First-principles data

DD-PBE0 run on H-occupied O vacancy in amorphous In-Sn oxide with In:Sn = 5:1 (remark: a learned potential made the glass; not checked against measurements; some of its traps are shallow in r2SCAN, and may ionise in a larger cell; leaves out sites that trap nothing; at some sites another trap is over 1 eV lower) finished: standard deviation over sites of the transition level (+1/-1) = 0.35 eV, standard deviation over sites of the transition level (+1/-1, after any downhill hop at each charge) = 0.47 eV
HSE06 (relaxed in HSE06) run on H-occupied O vacancy in amorphous In-Y oxide with In:Y = 5:1 (remark: a learned potential made the glass; not checked against measurements; the RPA puts such levels lower in energy; some of its traps are shallow in r2SCAN, and may ionise in a larger cell) finished: standard deviation over sites of the transition level (+1/-1) = 0.25 eV, standard deviation over sites of the transition level (+1/-1, after any downhill hop at each charge) = 0.24 eV